We ran transition-state theory on optB88-vdW//r2SCAN+rVV10 (no better than guessing on published processes) on the initial uptake of MoOCl4 with no inhibitor on H-Ge(100) (2×1, singly terminated dimer atoms) relative to a-SiO2 at a surface OH coverage of 4.1 nm⁻² (precursor at 10 Pa) (remark: r2SCAN+rVV10 missed its lab check on sticking probabilities; first steps on ideal surfaces, not a film's selectivity; one patch of a glass that a learned potential made; the limits are for a further step that takes 1 s or no time; the slab has a lower form; this approach missed its lab check on selectivity; uptake on H-terminated Ge may be too low) and found that its lower bound on log10 of the uptake rate on hydrogen-terminated germanium relative to SiO2 at 250 °C is -2.6, its lower bound on log10 of the uptake rate on hydrogen-terminated germanium relative to SiO2 at 400 °C is -1.8, its lower bound on log10 of the uptake rate on hydrogen-terminated germanium relative to SiO2 at 550 °C is -1.3, its upper bound of log₁₀ of the uptake rate on hydrogen-terminated germanium relative to SiO2 at 250 °C is -0.8, its upper bound of log₁₀ of the uptake rate on hydrogen-terminated germanium relative to SiO2 at 400 °C is -0.5 and its upper bound of log₁₀ of the uptake rate on hydrogen-terminated germanium relative to SiO2 at 550 °C is -0.3.